Compound	Symmetry	Theory	Computed band gap Eg [eV]
CdZnGeS4	I-4	HSE06	3.04
RbNbMoO₆	Cc	r2SCAN	3.19
ordered Ba₀.₅Sr₀.₅Br₂	Pmc2₁	r2SCAN+rVV10	4.71
Zr₂HS₃Br₃	Cm	HSE06	3.15
CeSiO₄ (cerium(IV) silicate)	I4₁/amd	HSE06	3.24
NaMnP	P4/nmm	r2SCAN	0.87
Al5AsO9	P-3	r2SCAN+rVV10	4.31
BiCdAsBr₂	P3m1	HSE06	1.19
YMg	Fd3̄m	r2SCAN	0.00
ordered Cd₀.₇₅Zn₀.₂₅Te	I4̄2m	HSE06	1.71
Th₂SnTe	Fm3̄m	r2SCAN+rVV10	0.00
Hg₃SbF₆	P3̄m1	r2SCAN+rVV10	0.00
ordered AgBr₀.₅Cl₀.₅	Amm2	HSE06 with spin-orbit coupling	1.89
CaAlSnH	P3m1	HSE06	0.90
ThSn₂O₆	P3̄1m	r2SCAN	4.00
AgAu₃O₆	Pc	HSE06	1.65